First-principles data

TASK run on CaLaAsSe [R3m] finished: CBM effective mass = 0.39 mₑ
PBEsol run on ordered ZnSe0.5Te0.5 [P3m1] finished: CBM effective mass = 0.09 mₑ
N12-SX run on Al2As2Ca [R-3m] finished: CBM effective mass = 0.32 mₑ
HSE06 run on O5Pb2W [C2/c] finished: CBM effective mass = 0.68 mₑ
PBEsol run on BrCs3F2 [P-3m1] finished: CBM effective mass = 0.39 mₑ
PBEsol run on Cl3CsPd [C2/m] (remark: doubtful) finished: CBM effective mass = 3.51 mₑ
HSE06 run on HfS5Se3Sn3 [R3m] finished: CBM effective mass = 0.40 mₑ
r2SCAN run on HfO8SiSn2 [Cmm2] finished: CBM effective mass = 0.34 mₑ
TASK run on Li2O4RhSc [P2/m] (remark: doubtful) finished: CBM effective mass = 1.61 mₑ
PBEsol run on AsSbSiZn [I212121] finished: CBM effective mass = 0.05 mₑ
HISS run on Pb6SSe5 [C2/m] (remark: doubtful) finished: CBM effective mass = 0.15 mₑ
r2SCAN+D4 run on Li2TlPO4 [I-42m] finished: CBM effective mass = 0.72 mₑ